Calculated properties

[HSE06] Pb2MnReO6 (C2/m): theoretical bandgap energy = 0.13 eV